First-principles data

* CaAu6Zn6 [C2/m]: SOGGA DOS near EF (about ±0.4 eV) 0.292 states/eV per atom
* Cu₂CaSb₂O₄Se₂ [#12]: HISS DOS near EF (about ±0.4 eV) 0.239 states/eV per atom
* MgLi2SiS4 [I-42m]: GGA-PBEsol V/N 19.7 Å^3/atom
* intermetallic Au₂Ag₂SnBi [#107], neutral Au(Bi) center, 30 atoms per supercell, pure elements as reference: r2SCAN+SOC (remark: doubtful: it includes the strain energy of another functional's geometry) defect formation energy 0.02 eV
* sodium copper nitride Na₂CuN [#123]: vdW-DF-cx DOS near EF (about ±0.4 eV) 0.309 states/eV per atom
* Li₈O₂BrCl₃ [#38]: GGA-PBEsol heat of formation -1.85 eV/atom
* HfTiV2O8, (100) film, about 10 Å thick (on the ordered crystal's own axes), with Se for the outermost O: HISS theoretical band gap 0.00 eV
* intermetallic ZrFeGa₅ [#123], neutral Vac(Fe) center, 28 atoms per supercell: r²SCAN mean outward relaxation of the nearest neighbours around the defect -0.034 Å, maximum change in position of a host atom 0.040 Å